Simulation summary

a short-circuited metal-insulator-metal stack (metal: Mo(110), insulator: wurtzite Al0.67Sc0.33N(0001)) (8 cation planes thick, ordered alloy with zigzag chains of the rarer cation, at +2% biaxial strain, bcc Mo strained to fit the film, abrupt single-domain model) was studied in TASK on r2SCAN+rVV10 geometries (remark: the same calculation in HSE06 missed its lab check; the electrode is strained by up to 5.7%), where its φBn at the interface where P points from the electrode into the film equals 1.08 eV, its Φn (P pointing toward the interface) equals 1.36 eV, its Φp (P pointing away from the interface) equals 2.38 eV and its hole barrier height for polarization directed toward the interface equals 2.10 eV.
The reaction Si* + H(Me2amd)(g) → Si(Me2amd)* + H* (on O) (Me2amd = N,N'-dimethylacetamidinate) at a top Si atom (originally bonded to 4 O) on amorphous SiO2 with 1.4 free OH per nm² (1.45 nm² cell) was studied in ωB97M-V//r2SCAN+rVV10 (remark: not checked against measurements; another Si also takes a fifth neighbour, which the equation doesn't show; one patch of a glass that a learned potential made; the site is in a strained three-membered ring; the surface is metastable, as it has a lower form), where its ligand-uptake reaction energy equals -1.84 eV.
Within r2SCAN + transition-state theory with a kT/h prefactor, a regular Si-O bond near the interface of Si4O5N2 on Si(001) (1.4 Å into the amorphous Si4O5N2 from interface 1, total charge 0, reaction: among the atoms of Si-O + H2O, a step that breaks O-H and forms Si-O and O-H) (remark: one path at one site in one model; a more direct path may be much lower; not checked against measurements) is found to have a log10 of the zero-point-energy-corrected forward reaction frequency in Hz (s⁻¹) at 125 °C of -10.1, a log10 of the zero-point-energy-corrected forward reaction frequency in Hz (s⁻¹) at 400 °C of -0.5, a log10 of the backward rate constant in s⁻¹, including ZPE correction, at 125 °C of 1.5 and a log10 of the backward rate constant in s⁻¹, including ZPE correction, at 400 °C of 6.4.
Within rev-vdW-DF2, the band of the symmetric N-C stretch of CH3 bonded to N (the lower in wavenumber of 2 such; one mode per cell) at the reacting site after the step SiMe2(NMe2)2 → SiMe2(NMe2)* + NMe2* on bare monoclinic HfO2(-111) (1.3 nm² cell) (remark: not checked against measurements; the product may have lower forms) is found to have a per-cell infrared absorption intensity for light polarized normal to the surface of 81 km/mol.
the aqueous oxidation of the Si-H bond of Si(OSiH3)(SiH3)2-H (a cluster model of silicon's native oxide) by H2O2 with F⁻ (3 further explicit waters, etchant at 1 mol/L, its parts already together, multistep oxidation) was studied in ωB97M-V/SMD//B3LYP-D4 (remark: this method missed its lab check), where its gas-phase electronic contribution to the activation free energy at 25 °C equals -16.4 kJ mol⁻¹, its implicit solvation contribution to the free energy barrier at 25 °C equals 66.2 kJ mol⁻¹, its ΔZPVE term in ΔG‡ (25 °C) equals -5.3 kJ mol⁻¹, its thermal enthalpy part of the Gibbs energy barrier at 25 °C equals 0.6 kJ mol⁻¹ and its −TΔ‡S (25 °C) equals 53.7 kJ mol⁻¹.
Within PBEsol on HSE06 geometries, the (Mg_B + C_B) complex in hexagonal BN (at the measured lattice, charge -1, spin 1/2, about C1 symmetry, nucleus: N with 1 C at 1.41 Å and 2 B at 1.43 to 1.46 Å, 1.41 Å from the atom with the most spin) (remark: this charge is never the stable one) is found to have an isotropic hyperfine parameter A_iso of ¹⁴N of -2.43 MHz, an axial part b of the ¹⁴N hyperfine interaction (A∥ = a_iso + 2b) of 0.63 MHz, a ¹⁴N NQCC of 1.75 MHz and a spin-up minus spin-down electron count in the atom's Voronoi cell of 0.019 electrons.
In4 cluster on Rh(111) (unreacted with the surface) was studied in RPBE (remark: the same calculation in r2SCAN+rVV10 missed its lab check), where its E_upright/heaped − E_flat equals 0.93 eV.
Within PBE0-D3(BJ) on r2SCAN+rVV10 geometries, the reaction Ta-O + H2S → Ta-SH + H-O of one molecule with one Ta-O bond in a-Ta2O5 (at one 2.01 Å bond picked for a low transition state, with the attacked Ta bonded to 5 O, and the leaving O to 3 Ta at angles of 100° and 141° to the bond) (remark: barely checked against measurements; a learned potential made the glass; probably about 0.2 eV too low, to judge by coupled cluster on molecules; the search is unsure in glasses with a metal; the attacked bond doesn't fully break; the product is barely a minimum) is found to have a transition-state energy relative to the gas-phase molecule and pristine glass of 0.68 eV and a transition-state energy above the molecule's lowest state beside the bond of 0.78 eV.
Within harmonic transition-state theory on r2SCAN+rVV10//rev-vdW-DF2, CpIr(COD)* + O* -> CpIr(cyclo[CCH2CH2CHCHCH2CH2CH])* + OH* on iridium(111) (cod: 1,5-cyclooctadiene) (remark: the same calculation in rev-vdW-DF2 missed its lab check on barriers; an adsorbate's ring lies on the surface, and has nearly left its metal; a lower path, on which other bonds change too, may exist) is found to have a 300 °C reverse rate constant per site at unit coverages, log10(k/s⁻¹) of -14.7.
Within r2SCAN, a Zn atom (with a share of the trapped electrons; neighbours O at 1.94, 2.02 and 2.04 Å; nearest metal Zn at 2.69 Å; 1.44 Å from the defect) at an O vacancy with one H 3.0 Å away (charge -1; as H on metal; the missing O was bonded to 1 In and 3 Zn; the metals nearest to the vacant site are Zn at 1.4 Å, Zn at 1.5 Å, In at 2.1 Å, Zn at 2.5 Å and Zn at 3.2 Å) in amorphous In-Zn mixed oxide with a molar In-to-Zn ratio of 1:3 (remark: not checked against measurements; a learned potential made the glass; it may ionize in a larger cell; metals trap two of the electrons, and in HSE06 such forms are almost never as stable as charge +1; without the cell's charged background, about 0.2 eV higher per unit of positive charge; with the core hole its sign may differ) is found to have a ΔEB(Zn 1s, initial state) with respect to the pristine-film Zn average of 0.64 eV and a Zn 1s BE shift (initial state only, same atom, defective minus pristine) of 0.68 eV.
A freestanding [110]-oriented nanowire, 0.6 nm in diameter, of C1 Ta1 (Fm-3m, No. 225) (8 atoms per repeat, as Ta4C4, 300 K, current along the wire) was studied in PBEsol on rescaled r2SCAN geometries (remark: not checked against measurements), where its ballistic electrical conductance for a chemical potential shift of -0.2 eV equals 2.12 G₀, its ballistic electrical conductance for a chemical potential shift of -0.1 eV equals 1.06 G₀, its ballistic electrical conductance for a chemical potential shift of +0.1 eV equals 2.25 G₀ and its ballistic electrical conductance for a chemical potential shift of +0.2 eV equals 3.65 G₀.
The reaction HF(g) → HF(surface, split or whole) on initially bare Si(111)-(2×2) adatom–rest-atom surface after adsorption of 5.9 HF per nm² (1.53 nm² cell) was studied in rev-vdW-DF2//r2SCAN+rVV10 (remark: r2SCAN+rVV10 missed its lab check on metals; a rebuilt layer, which a real surface needn't reach), where its mean differential reaction energy over the range from zero to this coverage equals -2.55 eV and its avg. reaction energy, initial coverage 3.9 nm⁻², final coverage as stated equals -2.41 eV.
An O atom (bonded to 3 Ga; 2.38 Å from the defect) at interstitial H (charge +1; as a hydroxyl; nearest metals Ga at 2.4 Å, Ga at 2.4 Å, Ga at 2.5 Å, Ga at 2.9 Å and Zn at 3.1 Å) in amorphous Ga-Zn oxide (Ga:Zn = 5:1) was studied in r2SCAN (remark: such values missed their lab check; a learned potential made the glass), where its C_Q(¹⁷O) equals 6.44 MHz and its η (EFG) equals 0.20.
Within PBEsol, N migration by the vacancy mechanism in cubic Y2O3 (Ia-3) (path: the lowest for long-range travel, on O's site, paired with a vacancy of O, charge -1) (remark: not checked against measurements) is found to have a migration barrier of 2.09 eV.
The (Va_Sn + Ta_Sn) complex in rutile SnO2 (charge -2, spin 1/2, about C1 symmetry, nucleus: Sn with 6 O at 2.06 to 2.08 Å, 3.57 Å from the atom with the most spin) was studied in DD-PBE0 on HSE06 geometries, where its spin-up minus spin-down electron count in the atom's Voronoi cell equals -0.001 electrons.
A P_O center in bixbyite In2O3 (Ia-3, No. 206) (charge +2, spin 1/2, about C1 symmetry, nucleus: In with 6 O at 2.10 to 2.26 Å, 3.26 Å from the atom with the most spin) was studied in HSE06 (remark: this charge is never the stable one; the isotropic part lacks core polarization), where its ¹¹⁵In HFC tensor principal value closest to zero equals 31.6 MHz, its A(¹¹⁵In) principal value (second largest in magnitude) equals 32.3 MHz and its largest-magnitude principal component of the indium-115 hyperfine interaction equals 41.4 MHz.
Cl diffusion along the Σ5 (001) twist grain boundary in bcc Mo was studied in PBEsol (remark: the same calculation in r2SCAN missed its lab check), where its relative energy of substitutional Cl, referenced to the most stable Cl state there equals 0.22 eV, its energy of the Cl–vacancy pair on the Mo lattice sites above the Cl ground-state configuration there equals 1.05 eV and its ΔE_int for Cl (interstitial or interstitialcy, relative to the most stable Cl state there) equals 0.00 eV.
Within optB86b-vdW, an antiparallel bilayer of boron phosphide in Ab Ba stacking (sites lettered from the bottom, anions in capitals) (remark: not checked against measurements) is found to have a vdW gap d_vdW (atomic plane to atomic plane) of 3.945 angstrom and a rigid-layer compressional mode frequency of 63.7 cm⁻¹.
The band of the symmetric Ru-Al stretch of Al bonded to three Ru (one mode per cell) at the reacting site after the step AlMe2* → AlMe* + Me* (earlier: AlMe3 monomer dissociates at its bond to Me) on Ru(0001) (clean) (1.0 nm² cell) was studied in r2SCAN+rVV10 (remark: not checked against measurements; one Me had left the Al atom beforehand, which the equation doesn't show; the product may have lower forms), where its per-cell infrared absorption intensity for light polarized normal to the surface equals 0.2 km/mol.
a regular O atom (as a self-trapping site) near the interface of SiO2 on the polar faces of 4H-SiC (model 3) (1.0 Å into the amorphous SiO2 from interface 1, the Si face, (0001), of 4H-SiC against SiO2, at a site bonded to 2 Si, Fermi level at the VBM of 4H-SiC) was studied in r2SCAN (remark: one site in one model; not checked against measurements), where its formation energy of the 0 charge state from the as-built neutral site equals 0.00 eV.
La2O3(0001) (hexagonal), starting from the bare surface, with 1.7 O per square nanometre exchanged for 2 Cl apiece (1.20 nm² cell) was studied in r2SCAN+rVV10, where its initial mean Bader charge of surface La later bonded to 1 added Cl equals 2.09 e, its mean net atomic charge (Bader) after modification, surface La with 1 added Cl neighbours equals 2.07 e, its mean La–O back-bond length before modification, for back bonds that stay intact, surface La bonded to 1 of the added Cl equals 2.558 angstrom and its mean bond distance from surface La carrying 1 added Cl to its back-bonded O neighbors, intact bonds, after modification equals 2.516 angstrom.
Within r2SCAN+rVV10, Mn_3/InP(110) (clean surface) (remark: this method missed its lab check; reactions weren't searched for, so a lower one may exist) is found to have an energy of the surface-bond-breaking configuration relative to the lowest-energy intact configuration of -0.79 eV.
Within optB88-vdW on rev-vdW-DF2 geometries, an ordered monolayer of the sulfonic acid C4H10O3S (R-SO3H → RSO3* + ½ H2, R = butyl) on unmodified aluminum (111) (4.84 molecules per nm², 1 per cell) (remark: this kind of calculation missed its lab check; such changes were mostly too negative; noisy by about 0.05 eV; a thicker slab binds a little more weakly) is found to have a work function shift ΔΦ on coating of -1.95 eV.
Within HSE06 ΔSCF on r2SCAN+rVV10 geometries, an I atom (bonded to Ti of the surface) of reacted SiH2I2 (split into H2ISi (on O and Ti) and I (on Ti)) on bare anatase-phase TiO2 (101) substrate (coverage 0.86 per nm²) (remark: its lab check passed, but had no case like this; other products may be lower) is found to have an I 3d5/2 binding energy (referenced to the vacuum level of the adsorbate-free surface, calibrated to one measured line) of 623.93 eV.
a vacuum-separated HfO2 (100) slab containing 6 cation planes and constructed from the non-centrosymmetric orthorhombic structure (space group Pca2_1) (polar axis c, 1×2 cell, bare, doped with 1 Si for Hf per 51 Å² cell, dopants in the middle layers) was studied in r2SCAN+rVV10 (remark: not checked against measurements; includes the doped film's leaving its phase), where its average change in host bond vectors far from the dopant sites equals 0.52 angstrom.
An O atom (bonded to 4 In at 2.05 to 2.34 Å) in amorphous In-Zn mixed oxide with a molar In-to-Zn ratio of 2:1 (defect-free, quenched sample 8) was studied in LAK on r2SCAN geometries (remark: such values missed their lab check; a learned potential made the glass; the sign means little, as η is near 1), where its C_Q(¹⁷O) equals 1.38 MHz.
Within HSE06, interstitial hydrogen near the SiO2/Si(001) heterointerface (0.4 Å into the amorphous SiO2 from interface 1, bonded to 1 O at charge +1, bonded to 1 Si at charge -1) (remark: one site in one model; shallow levels aren't counted) is found to have a preferred charge state for a Fermi level at the Si valence-band edge of 1 e and a q(EF = EC), Si of -1 e.
Within rev-vdW-DF2, O out-diffusion at the Si-terminated MnP-type RhSi(011) surface (axes b < a < c, the most weakly bound atom of an adsorbed layer of 5.1 O atoms/nm² (4 per cell), with the others left on the surface, from its most stable site up to 2.15 Å deep to that on the surface) (remark: not checked against measurements; the saddle leads to a state with a displaced host atom) is found to have an overall ΔE‡ (no ZPE correction) of 0.72 eV, a barrier zero-point correction ΔZPE of 0 eV and a kinetic prefactor (300 °C) of 4.8e+12 s⁻¹.
the second intermediate in the aqueous cleavage of the Ge-O bond of Ge(OH)F2-OSiH3 (a cluster model of SiGe's oxide) by acid hydrolysis with H3O⁺ (3 further explicit waters, etchant at 1 mol/L, associative path; at this point: adduct) was studied in ωB97M-V/SMD//B3LYP-D4, where its Wiberg bond index (WBI) for the Ge-O bond to the departing group equals 0.73, its IAO partial charge of the central Ge equals 1.83 e and its IAO partial charge of the leaving oxygen atom equals -0.98 e.
Mg on Zr's site next to Ta on Zr's site in monoclinic ZrO2 (P21/c) (charge -2, spin 1/2, about C1 symmetry, nucleus: Zr with 7 O at 2.07 to 2.26 Å, 3.47 Å from the atom with the most spin) was studied in HSE06 (remark: hardly checked against measurements for such a metal; the isotropic part is numerically unsure by about 3 MHz; the isotropic part lacks core polarization), where its A(⁹¹Zr) principal value (smallest in magnitude) equals -4.88 MHz, its ⁹¹Zr hyperfine interaction tensor eigenvalue of second-largest magnitude equals -5.26 MHz and its largest-magnitude principal value of the ⁹¹Zr hyperfine tensor equals -6.74 MHz.
A Ba_Sr center in cubic SrTiO3 (Pm-3m, No. 221) was studied in r2SCAN (remark: this charge state isn't settled), where its d_min(Ba–O), q = +2 equals 2.64 angstrom and its magnitude of the Ba displacement from its lattice site for defect charge +2 equals 0.08 angstrom.
A N_i center in Re (P63/mmc, No. 194) (most stable site, N next to 6 Re, N taken from N2 gas) was studied in PBEsol on rescaled r2SCAN geometries (remark: the same calculation in r2SCAN missed its lab check on heats of solution), where its E_sol (no ZPE) equals -0.01 eV and its solution energy including r2SCAN zero-point energy equals 0.02 eV.